Calculated properties

cyclopentadienyl adsorbates on nickel (111), cell cross-section 0.85 nm^2 / r2SCAN+rVV10//rev-vdW-DF2 (remark: not checked against measurements) / E_form per adsorbate (mean, 1.2 nm⁻², reference states CH4(g), H2(g)) 4.83 eV / E_form per adsorbate (mean, 2.4 nm⁻², reference states CH4(g), H2(g)) 4.98 eV / E_form per adsorbate (mean, 3.5 nm⁻², reference states CH4(g), H2(g)) 5.15 eV
adlayer of Cp on Si-terminated TiSi(210) (axes b < c < a), cell cross-section 1.95 nm^2 / optB88-vdW//rev-vdW-DF2 (remark: not checked against measurements) / E_form per adsorbate (mean, 0.5 nm⁻², reference states CH4(g), H2(g)) 4.54 eV / E_form per adsorbate (mean, 1.0 nm⁻², reference states CH4(g), H2(g)) 4.54 eV / E_form per adsorbate (mean, 1.5 nm⁻², reference states CH4(g), H2(g)) 4.56 eV / E_form per adsorbate (mean, 2.1 nm⁻², reference states CH4(g), H2(g)) 4.57 eV / E_form per adsorbate (mean, 2.6 nm⁻², reference states CH4(g), H2(g)) 4.70 eV
Si-terminated Mo5Si3(110) with an adlayer of CHC, cell cross-section 1.01 nm^2 / optB88-vdW//rev-vdW-DF2 (remark: not checked against measurements; the surface itself rearranges; lies above a mixture of thinner and denser layers in rev-vdW-DF2) / E_form per adsorbate (mean, 6.0 nm⁻², reference states CH4(g), H2(g)) 3.31 eV
an adlayer of Me-amd on Al-terminated θ-CuAl2(001), 1.46 nm² cell, Me-amd: N,N'-dimethylacetamidinate / optB88-vdW//rev-vdW-DF2 (remark: not checked against measurements; the surface itself rearranges) / ΔEf per adsorbate at θ = 4.1 nm⁻² (ref. CH4(g), NH3(g), H2(g)) 2.94 eV
Al/Ni-terminated NiAl(110) with an adlayer of N atoms, cell cross-section 0.94 nm^2 / r2SCAN+rVV10//rev-vdW-DF2 (remark: not checked against measurements; lies above a mixture of thinner and denser layers in rev-vdW-DF2) / average formation energy per adsorbate with respect to N2 gas, 4.3 adsorbates/nm² -0.19 eV
adlayer of dmpd on Ru(0001), 1.59 nm² cell, dmpd: 2,4-dimethylpentadienyl / optB88-vdW//rev-vdW-DF2 (remark: not checked against measurements) / E_form per adsorbate (mean, 0.6 nm⁻², reference states CH4(g), H2(g)) 4.15 eV / E_form per adsorbate (mean, 1.3 nm⁻², reference states CH4(g), H2(g)) 4.33 eV / E_form per adsorbate (mean, 1.9 nm⁻², reference states CH4(g), H2(g)) 4.40 eV / E_form per adsorbate (mean, 2.5 nm⁻², reference states CH4(g), H2(g)) 4.79 eV / E_form per adsorbate (mean, 3.8 nm⁻², reference states CH4(g), H2(g)) 5.68 eV
adlayer of MeCp on Sc/Si-terminated ScSi(010) (axes c < a < b), cell cross-section 1.6 nm^2 / RPBE//rev-vdW-DF2 (remark: not checked against measurements) / E_form per adsorbate (mean, 0.6 nm⁻², reference states CH4(g), H2(g)) 6.03 eV / E_form per adsorbate (mean, 1.3 nm⁻², reference states CH4(g), H2(g)) 6.07 eV / E_form per adsorbate (mean, 1.9 nm⁻², reference states CH4(g), H2(g)) 6.21 eV / E_form per adsorbate (mean, 2.5 nm⁻², reference states CH4(g), H2(g)) 6.38 eV / E_form per adsorbate (mean, 3.1 nm⁻², reference states CH4(g), H2(g)) 6.73 eV / E_form per adsorbate (mean, 4.4 nm⁻², reference states CH4(g), H2(g)) 7.38 eV
Al/Ir-terminated IrAl(110) with an adlayer of F atoms, cell cross-section 1.02 nm^2 / RPBE//rev-vdW-DF2 (remark: not checked against measurements) / average formation energy per adsorbate with respect to F2 gas, 1.0 adsorbates/nm² -3.13 eV
CH3O/Rh(211), cell cross-section 1.07 nm^2 / RPBE//rev-vdW-DF2 (remark: the surface itself rearranges; at best metastable in rev-vdW-DF2) / ΔEf per adsorbate at θ = 13.1 nm⁻² (ref. CH4(g), H2O(g), H2(g)) 2.68 eV
CH3C/Mo(111), cell cross-section 1.2 nm^2 / rev-vdW-DF2 (remark: a forced packing, past saturation) / E_form per adsorbate (mean, 11.6 nm⁻², reference states CH4(g), H2(g)) 2.05 eV
layer of CH3C adsorbed on the silicon/titanium-terminated (131) face of TiSi2 in the C54 structure (indexed with a < b < c), cell cross-section 1.11 nm^2 / RPBE//rev-vdW-DF2 (remark: not checked against measurements; a forced packing, past saturation) / E_form per adsorbate (mean, 10.9 nm⁻², reference states CH4(g), H2(g)) 3.28 eV
Al/Sc-terminated Al3Sc(111) with an adlayer of H atoms, cell cross-section 1.16 nm^2 / optB88-vdW//rev-vdW-DF2 (remark: not checked against measurements) / average formation energy per adsorbate with respect to H2 gas, 23.2 adsorbates/nm² 0.01 eV